Formula; Space group; Case; Method; Remark; Result
otherwise H-passivated (110) surface of Si; -; cell's unreacted Si-H bonds (9, held in place) around the step SbH3(g) → SbH2* + H* (at two bonded surface atoms (bare Si and bare Si)), 1.3 nm² cell; PBEsol Born charges; "not checked against measurements; the product may have lower forms; rough, from few k-points"; summed infrared intensity of their stretches (after the step, field normal to the surface) 50 km/mol
the gas-phase dissociative electron attachment e⁻ + InFBr → InBr + F⁻; -; -; ωB97M-V//ωB97X-D3(BJ); not checked against measurements; thermochemical threshold energy at 0 K -0.56 eV
amorphous InGaZnO₄ with a surface OH concentration of 6.9 per nm²; -; "reaction O-BCl2* + H2O → O-BCl(OH)* + HCl (co-reactant's ligand exchange; following O-H* + BCl3 → O-BCl2* + HCl; the grafted B is bonded to one O and one OH of the surface), 1.16 nm² cell"; r²SCAN+rVV10; "not checked against measurements; one patch of a glass that a learned potential made"; "adsorption energy before reaction (negative if bound) -1.11 eV; reaction energy (from the separated reactants to the separated products) 0.01 eV; reaction energy (from the separated reactants to the separated products, at the best site found) -0.16 eV"
W at the Ir(111)/α-quartz SiO₂(0001) coincidence interface with O-terminated SiO₂; -; substituting for Ir 0.7 Å from the interface plane, one solute atom per 0.83 nm², matched at 13:4 surface cells, rotated by 13.9°, SiO2 strained by -0.4% and -0.4%; r2SCAN; "not checked against measurements; an idealized interface, with no sites tried inside the SiO2; the partner has distorted"; segregation energy from a substitutional site in bulk Ir (negative if bound) -1.37 eV
unsupported (001) nanosheet comprising 6 cationic layers of t-Hf₀.₅Zr₀.₅O₂ (P42/nmc); -; indexed on a 3.6 × 3.6 × 5.2 Å cell, Hf and Zr in alternate planes, with 2 NH3 taken up on each face per 26 Å² cell; one-shot HSE06 on r²SCAN+rVV10 orbitals and geometries; not checked against measurements; energy of the crystal that it was cut from relative to the bulk monoclinic (P21/c) phase 125.5 meV per cation
wurtzite CoO(0001) with 5.7 bridging OH per nm² (a model of cobalt's native oxide); -; reaction OH* + BuSH → SBu* + H2O (BuSH = butanethiol), 1.40 nm² cell, gas at 10 Pa; transition-state theory on HSE06-D3(BJ)//r²SCAN+rVV10; not checked against measurements; "Arrhenius activation energy of desorption of the gaseous product (250 °C) 0.63 eV; log10 of the rate constant of desorption of the gaseous product in s⁻¹ (250 °C) 10.0"
elementary step CH₃C(C)C(C)CHCHCC* + O* → CH₂C(C)C(C)CHCHCC* + OH* on Ru(0001); -; -; rev-vdW-DF2; not checked against measurements; reaction energy (each species adsorbed separately) 0.61 eV
α-quartz SiO₂(0001) surface with 9.7 geminal OH groups per nm²; -; "etch step (*O)SiF3 + H2S(g) → *OH + SiF3(SH)(g) (H2S breaking the last Si-O back bond; once the site has reacted with 1 HF), 1.44 nm² cell"; r²SCAN+rVV10; -; length of the new O-H bond in the product 0.98 Å
(101̄0) face of beta-Si₃N₄, initially pristine, after chlorine adsorption to a coverage of 1.5 atoms per nm²; -; reaction HCl(g) → Cl(surface) + 1/2 H2(g), 1.32 nm² cell; r²SCAN+rVV10; "not checked against measurements; a rebuilt layer, which a real surface needn't reach"; mean reaction energy (from zero up to this coverage) -2.41 eV
tetragonal (P42/nmc) Hf₀.₅Zr₀.₅O₂:Ni with Ni at a cation-site fraction of 9.38% and compensating V_O at an O-site fraction of 4.69%; -; stress-free, one quasi-random Zr15Hf14Ni3O61 cell; PBEsol; "not checked against measurements; the tetragonal cell is distorted, and is tetragonal only on average"; mean optical permittivity 5.45
reaction Cu(dmap)2* → Cu(CH3N(CH3)CH2C(CH3)O)(dmap)* + H* on Al-terminated θ-CuAl2(001) precovered with 3.8 CH3 per nm²; -; 1.83 nm² cell, dmap: 1-dimethylamino-2-propoxide; optB88-vdW//rev-vdW-DF2; "the same calculation in rev-vdW-DF2 missed its lab check on clean surfaces' barriers; the barrier may be too high, as the path starts above the reactants' lowest state; the surface itself rearranges; the layer rearranges into a higher form than its reference, and a lower one may exist; the search may have missed a lower arrangement of the layer; it binds differently on the clean surface"; energy of the transition state less that on the clean surface, both relative to the gas 0.41 eV
aqueous half-reaction [WO(OH)4(H2O)]⁻ + H⁺ + e⁻ ⇌ [W(OH)5(H2O)]⁻; -; -; ωB97M-V/SMD//B3LYP-D4 with no outer waters; "this method missed its lab check; the method's mean absolute error on like measurements is 0.49 V"; standard reduction potential vs SHE -1.21 V
the gas-phase dissociative ionization e⁻ + PMe → P + CH3⁺ + 2 e⁻; -; -; B2GP-PLYP-D3(BJ)//ωB97X-D3(BJ); not checked against measurements; thermochemical threshold energy at 0 K 12.43 eV
H in place of O at the 180° domain wall on (010) in polar orthorhombic (Pca21) HfO2; -; with the tetragonal pattern reversed and the polar layers in register, which is locally Pbca, charge +1, defect at (0.25, 0.25, 0.25) of the non-polar parent's cell, 4-fold O site, one defect per 53 Å² of wall, wall moving with oxygen crossing the cation plane; HSE06 on r²SCAN+rVV10 geometries; not checked against measurements; barrier for the same area of wall without the defect 0.930 eV
wurtzite ZnO containing 58.3 at.% magnesium relative to total cations; -; stress-free, one quasi-random Mg28Zn20O48 cell; LDA; not checked against measurements; electromechanical coupling kt² 17.9 %
gas-phase reaction Mo(CO)5(py) → Mo(CO)4(py) + CO; -; py: pyridine; r²SCAN-D4//PBE0-D3(BJ); this method missed its lab check; bond dissociation enthalpy at 298 K 163.0 kJ/mol
gas-phase reaction Ca(NMe2)2 → CaH(NMe2) + MeN=CH2; -; -; transition-state theory on r²SCAN-D4//PBE0-D3(BJ); "not checked against measurements; the saddle lies below the separated products"; "log10 of the high-pressure rate constant in s⁻¹ (200 °C) 0.2; log10 of the high-pressure rate constant in s⁻¹ (300 °C) 3.6; log10 of the high-pressure rate constant in s⁻¹ (400 °C) 5.9"
amorphous In-Ga-Zn-O (In:Ga:Zn = 4:2:3); -; O atom (neighbours Ga at 1.84 Å (which has 4 O), Ga at 1.86 Å (4 O), In at 2.12 Å (6 O)), defect-free, quenched sample 5; r2SCAN; "not checked against measurements; a learned potential made the glass"; initial-state O 1s binding-energy shift (relative to its element's mean in the defect-free film) 0.00 eV
reaction TiCpCl3* + H* → TiCl3* + CpH* on Al-terminated Al3Ti(110); -; -; harmonic transition-state theory on optB88-vdW//rev-vdW-DF2; "the same calculation in rev-vdW-DF2 missed its lab check on barriers; the path may rise further; only an estimate, as no saddle converged"; log10 of the backward rate constant in s⁻¹ (300 °C, per site at unit coverages) 11.9
BOC(CH3)(CHC(CH3)(O)) adsorbed on Cu(111); -; -; RPBE//rev-vdW-DF2; the same calculation in rev-vdW-DF2 missed its lab check; formation energy (against BH3(g), H2O(g), CH4(g) and H2(g)) 6.14 eV
MgF2(110); -; reaction Mg* + 2 F* + 2 SiCl4(g) → Mg vacancy + MgCl2(g) + 2 SiFCl3(g) at a top Mg atom (originally bonded to 5 F), 1.58 nm² cell; r²SCAN+rVV10; this method missed its lab check on which materials etch; overall reaction energy per atom removed 4.71 eV
tetragonal (P42/nmc) HfO2 with Gd on 12.5% of the cation sites and compensating vacancies on 3.12% of the O sites; -; clamped to the polar phase's (111) plane at +2% biaxial strain, in its own lowest orientation, one quasi-random Hf28Gd4O62 cell; LDA; "not checked against measurements; the tetragonal cell is distorted, and is tetragonal only on average"; "shortest edge of the pseudocubic cell 5.108 Å; middle edge of the pseudocubic cell 5.113 Å; longest edge of the pseudocubic cell 5.113 Å"
O_i in a-In-Ga-Zn-O (In:Ga:Zn = 2:3:1); -; at a site where it rests at charge 0 as a peroxide ion, with O bonded to Ga at 1.93 Å, Ga at 1.96 Å, and O bonded to Ga at 2.00 Å, Ga at 2.07 Å; r2SCAN; "a learned potential made the glass; not checked against measurements, and a related check on crystals missed; the RPA puts such levels lower in energy; one site in one model; includes a lasting rearrangement of the glass"; transition level below conduction band (0/-2) 0.69 eV
the gas-phase ion-pair formation e⁻ + Si2H5(NiPr2) → SiH3SiH2NCH(CH3)2⁺ (rearranged) + iPr⁻ + e⁻; -; parent molecule: (diisopropylamino)disilane; PBE0-D3(BJ)//ωB97X-D3(BJ); not checked against measurements; thermochemical threshold energy at 0 K 8.29 eV
clean W(110); -; "reaction Hf(MeCp)2Me(OMe) → Hf(MeCp)2(OMe)* + Me* (Hf(MeCp)2Me(OMe) = methoxo(methyl)bis(methylcyclopentadienyl)hafnium) at a full inhibitor layer of acetylacetone (enol) (bound by Hacac → C5H7O2* + ½ H2; 2.7 per nm²), 1.48 nm² cell"; optB88-vdW//r²SCAN+rVV10; "not checked against measurements; a higher saddle may lie on the way; from a constrained structure, not a true saddle; the inhibitors move aside, over an unknown barrier"; "transition-state energy (relative to the separated reactants) 1.92 eV; activation barrier (from the adsorbed state) 2.89 eV; shift of the transition-state energy by the inhibitor (inhibited less uninhibited surface, each at its best site) 4.33 eV"
OH-terminated amorphous TiO₂ (4.1 OH nm⁻²); -; reaction O-H* + Ru(C6H6)(chd) → O-Ru(chd)(C6H6·H)* (Ru(C6H6)(chd) = (benzene)(1,3-cyclohexadiene)ruthenium), 1.46 nm² cell, gas at 10 Pa; transition-state theory on HSE06-D3(BJ)//r²SCAN+rVV10; "r2SCAN+rVV10 missed its lab check on sticking probabilities; a lower path may exist; one patch of a glass that a learned potential made; the product can fall back, so it assumes a further step that takes 1 s; with estimated vibrations"; "log10 of the net rate per site in s⁻¹, ignoring competing reactions (150 °C) -6.0; log10 of the net rate per site in s⁻¹, ignoring competing reactions (250 °C) -7.3; log10 of the net rate per site in s⁻¹, ignoring competing reactions (350 °C) -8.6; log10 of the net rate per site in s⁻¹, ignoring competing reactions (450 °C) -9.6"
Sc-doped polar orthorhombic (Pca2_1) Hf₀.₅Zr₀.₅O₂ with Sc on 6.25% of cation sites, compensating vacancies on 1.56% and uncompensated vacancies on 3.12% of the O sites; -; stress-free, one quasi-random Hf15Zr15Sc2O61 cell; HSE06; not checked against measurements; "mean static permittivity (at fixed strain) 22.7; mean optical permittivity 4.83; static permittivity along the long axis a (at fixed strain) 19.6; static permittivity along b (at fixed strain) 23.7; static permittivity along the polar axis c (at fixed strain) 24.8"
isolated neutral Ni–In diatomic system; -; lowest electronic state found, positive if the In end is positive; scalar-relativistic r²SCAN; -; dipole moment (2.2 Å apart) 0.20 D
wurtzite GaN; P63mc; Sr on Ga's site, in its lowest form at each charge; r2SCAN; not checked against measurements; "lowest principal value of the elastic dipole (positive if it expands the crystal) (charge -1, Fermi level at the valence band top) 18.7 eV; middle principal value of the elastic dipole (positive if it expands the crystal) (charge -1, Fermi level at the valence band top) 19.3 eV; highest principal value of the elastic dipole (positive if it expands the crystal) (charge -1, Fermi level at the valence band top) 19.3 eV"
amorphous indium gallium oxide with an atomic In:Ga ratio of 1:1; -; "O atom (bonded to 2 In and 2 Ga; 2.88 Å from the defect) at an O vacancy (charge 0; the missing O was bonded to 3 In; nearest metals In at 1.7 Å, In at 1.9 Å, In at 2.6 Å, Ga at 3.4 Å and Ga at 3.5 Å)"; r2SCAN; "not checked against measurements; a learned potential made the glass; with the core hole its sign may differ"; "initial-state O 1s binding-energy shift (relative to its element's mean in the defect-free film) 0.73 eV; initial-state O 1s binding-energy shift (relative to the same atom without the defect) -0.02 eV"
Al(CH₃)₂ClF(a) → Al(CH₃)₂Cl(a) + F(a) on RhAl(110)-Al/Rh; -; -; harmonic transition-state theory on rev-vdW-DF2; "this method missed its lab check on barriers; only an estimate, as no saddle converged"; "log10 of the forward rate constant in s⁻¹ (200 °C) 2.2; log10 of the forward rate constant in s⁻¹ (300 °C) 3.9; log10 of the forward rate constant in s⁻¹ (400 °C) 5.1; log10 of the backward rate constant in s⁻¹ (300 °C, per site at unit coverages) 7.3"
silver; Fm3̄m, no. 225; in tension along [110], other stresses relaxed; RPBE; -; "true tensile stress (at 1% tensile strain) 0.57 GPa; true tensile stress (at 2.5% tensile strain) 1.29 GPa; true tensile stress (at 5% tensile strain) 1.94 GPa; true tensile stress (at 6.2% tensile strain) 2.08 GPa; true tensile stress (at 7.5% tensile strain) 2.15 GPa; true tensile stress (at 8.8% tensile strain) 2.12 GPa"